Simulation summary

cubic NaCl in Fm-3m, no. 225 (in shear on (110) along [1-10], other stresses relaxed) was studied in r2SCAN (remark: past the first instability in r2SCAN), where its minimum phonon frequency over q-points commensurate with a small supercell at a shear strain of 14.9% (excluding acoustic modes at Γ, imaginary given as negative) equals -0.98 THz, its minimum phonon frequency over q-points commensurate with a small supercell at a shear strain of 15.8% (excluding acoustic modes at Γ, imaginary given as negative) equals -1.40 THz and its minimum phonon frequency over q-points commensurate with a small supercell at a shear strain of 18.4% (excluding acoustic modes at Γ, imaginary given as negative) equals -2.08 THz.

Within r2SCAN, ZrSi2 in Cmcm (C49 structure, axes c < a < b, in tension along [001], other stresses relaxed) (remark: past the first instability in r2SCAN) is found to have a lowest normal-mode frequency of a small supercell at tensile strain ε = 10% (centre-of-mass translations omitted, negative for an unstable mode) of -2.01 THz, a lowest normal-mode frequency of a small supercell at tensile strain ε = 15% (centre-of-mass translations omitted, negative for an unstable mode) of -4.66 THz and a lowest normal-mode frequency of a small supercell at tensile strain ε = 22.5% (centre-of-mass translations omitted, negative for an unstable mode) of -7.06 THz.